Calculations on cubic ScCuSb (F4̄3m) (compare: mixture) with LDA yield a V0 (LDA) of 18.67 Å³ per atom and a LDA formation energy of -0.571 eV atom⁻¹. Calculations on rhombohedral NiZr₈As₄Te₈ (R3̄m) (compare: mixture) with LDA yield a V0 (LDA) of 22.82 Å³ per atom, a LDA formation energy of -1.008 eV atom⁻¹ and a maximum local magnetic moment (LDA) of 0.00 μ_B. Calculations on hexagonal Sc₆FePd₂ (P6̄2m) (compare: mixture) with LDA yield a V0 (LDA) of 18.42 Å³ per atom, a LDA formation energy of -0.453 eV atom⁻¹ and a maximum local magnetic moment (LDA) of 0.00 μ_B.